We ran GGA-PBEsol on Sc$_2$GaAlO$_6$ (space group Cm) (using the In$_2$GaAlO$_6$ cell parameters) and found that its mean distance to the closest neighbouring atom is 1.953 Å and its average distance from the Sc site to its first coordination shell is 2.093 Å.
When Eu$_6$CdIn (space group P$\bar{6}$m2) is calculated with r²SCAN (remark: doubtful), the DOS near E$_F$ (about ±0.2 eV) is 1.059 states/eV per atom and the spin polarisation in the vicinity of the Fermi level is 15.57 %.
We ran Stillinger-Weber (force field) on Zn2SSe (space group Ima2) and found that its relative energy vs. R3m ordering is -0.717 meV/atom.
We ran MACE-MPA-0 (machine-learned potential) on HfTi$_3$Si$_4$ (space group P2$_1$/m) ((001)-plane biaxial strain: +3%) and found that its strain energy per atom is 25.76 meV/atom and its average of the two in-plane principal stresses (tension taken as positive) is 8.465 GPa.
When CoNiF4 (space group Cmmm) (+3.6% biaxial strain in the (001) plane) is calculated with LDA (VWN)+U, the largest local spin magnetic moment μ$_{spin}$ is 2.736 μ_B.
When CrF$_3$ (chromium(III) fluoride) (space group R$\bar{3}$c) ((0001)-plane biaxial strain: +2.4%) is calculated with SevenNet-l3i5 (machine-learned potential), the strain energy per atom is 1.709 meV/atom and the average of the two in-plane principal stresses (tension taken as positive) is 0.945 GPa.
When Hg$_4$ZnSeTe$_4$ (space group I$\bar{4}$) is calculated with Stillinger-Weber (force field), the atomic volume is 31.4 Å³/atom.
When InGaAl2N4 (space group P-6m2) is calculated with DFT-LDA, the hole conductivity effective mass (directional harmonic mean) is 0.581 m₀.
When AlB$_7$N$_8$ (space group Pmm2) is calculated with DFT-LDA, the formation energy is -1.30 eV/atom.
We ran rev-vdW-DF2 on MnNiP$_2$S$_6$ (space group C2) ((001)-plane biaxial strain: +2.4%) and found that its calculated bandgap energy is 0.30 eV.
We ran PET-MAD-S 1.6+D3(BJ) (machine-learned potential) on WSeTe (space group P-6m2) and found that its single-crystal elastic constant C44 is 9.49 GPa.
We ran r2SCANh on ZnCr$_2$O$_4$ (zinc chromite) (space group Fd$\bar{3}$m) ((001)-plane biaxial strain: -2.4%) (remark: not the ground state) and found that its net magnetization is 0.86 μ_B/atom.